MnAuO₃ in P2₁/m by HISS (remark: not the ground state) => mean electron effective mass 1.03 m_e